First-principles data

DFT-PBEsol run on SnY5Se4 (I4/m, #87) finished: elastic stiffness constant C33 = 200.5 GPa, elastic stiffness constant C44 = 24.06 GPa, Hill-averaged Poisson ratio = 0.273, polycrystalline longitudinal sound velocity = 4.720 km s⁻¹, polycrystalline transverse sound velocity = 2.639 km s⁻¹, Debye temperature Θ_D from the average sound velocity = 302.0 K
DFT-r2SCAN run on PbPo (Fm-3m), (001) surface, 13.1 Å film finished: ionization energy = 4.63 eV
DFT-r2SCAN run on GaCo3Sc2 (R-3m, #166), neutral Ga monovacancy, 24 atoms/cell finished: density of states within about 0.4 eV of the Fermi energy = 0.792 states/eV per atom, spin polarisation of the electronic states near the Fermi level = -29.20 %, total spin magnetic moment of the cell = 12.21 Bohr magnetons, largest single-site spin moment (m_max) = 1.574 Bohr magnetons
rVV10 run on Bi3SbS2Te4 (Pm, #6), two-dimensional crystal, 2-layer slab (remark: doubtful) finished: ionization energy = 4.97 eV
PBE0-1/3 run on beta-TiAl2O5 finished: calculated largest E_g near the Fermi energy = 6.518 eV, calculated highest occupied to lowest unoccupied eigenvalue gap = 6.518 eV
DFT-HSE06 run on NiCo2Ru (R3m, #160), (11-20)-oriented surface, 3.8 Å slab (remark: doubtful: it includes the strain energy of another functional's geometry) finished: surface energy per unit area = 2.03 J/m^2
DFT-r2SCAN run on AlCuAg2 (P4mm, #99), (110)-oriented surface, 8.5 Å slab finished: avg. NN distance r_NN = 2.574 Å, distance between the top and bottom atomic planes of the slab = 6.440 Å, shortest interatomic distance = 2.444 Å
DFT-HSE06 run on BiLa4As2Se (P2/m, #10), Sb substitutional on Bi, substituted fraction x = 1/4 (remark: doubtful: it includes the strain energy of another functional's geometry) finished: substitution energy = -0.54 eV
HISS run on PdMnP (P-62m, #189), neutral H interstitial, 27 atoms/cell finished: density of states within about 0.4 eV of the Fermi energy = 0.275 states/eV per atom, spin polarisation of the electronic states near the Fermi level = 1.53 %, total spin magnetic moment of the cell = 30.01 Bohr magnetons, largest single-site spin moment (m_max) = 3.582 Bohr magnetons
PET-OMat-S (machine-learned potential) run on BiIn2Cu2Co2Sb (Pm, #6) finished: volume per atom = 17.7 Å3/atom
DFT-r2SCAN run on ordered Sr0.375Ca0.625 (Cmmm, #65), Na substitutional on Ca (site 2 of 3), substituted fraction x = 1/20 finished: a = 11.50 Å, unit-cell parameter b = 11.62 Å, unit-cell parameter c = 5.727 Å, average distance from the dopant site to its 12 nearest neighbors = 4.071 Å, volumetric strain based on volume per atom = -0.173 %
SevenNet-0 (machine-learned potential) run on MnBaF4 (Cmc2_1, #36), (010)-oriented surface, 22.6 Å slab (remark: not the ground state) finished: surface energy per unit area = 0.33 J/m^2
DFT-r2SCAN run on Ca3TlN (Pm-3m), Cd substituting for Ca, 1 in 24 finished: a = 4.899 Å, average distance from the dopant site to its 2 nearest neighbors = 2.469 Å, volumetric strain based on volume per atom = -1.065 %
DFT-HSE06 run on Ca2NCl (P63/mmc), (11-20) surface, 5.4 Å film finished: calculated minimum direct energy gap = 1.573 eV
DFT-HSE06 run on In2Mg2Ca2Ba (R-3m, #166), (11-20)-oriented surface, 12.7 Å slab finished: density of states within about 0.2 eV of the Fermi energy = 0.545 states/eV per atom
DFT-r2SCAN run on Rh5V3 (Amm2, #38), neutral Rh monovacancy (site 1 of 3), 32 atoms/cell finished: mean radial shift ⟨Δr⟩ of the defect's first neighbours (negative if inward) = -0.032 Å, maximum host-atom displacement Δr_max = 0.110 Å